Simulation summary

crystal; method; shortest bond from adsorbate Al to surface Cu [Å]; shortest bond from adsorbate Al to surface Al [Å]; shortest bond from adsorbate Cl to surface Al [Å]; Al-C bond length within the adsorbate [Å]; C-H bond length within the adsorbate [Å]; longest Al-Cl bond length within the adsorbate [Å]
Al(CH3)Cl2 adsorbed on Al/Cu-terminated θ-CuAl2(101); rev-vdW-DF2; 2.38; 2.98; 2.31; 1.95; 1.10; 2.42